First-principles data

## LaYNb2O8 in C2, neutral Nb vacancy (site 2 of 2), 24-atom cell
DFT-PBEsol results
mean outward displacement of first-shell atoms from the defect site: -0.512 Å
maximum host-atom displacement: 1.855 Å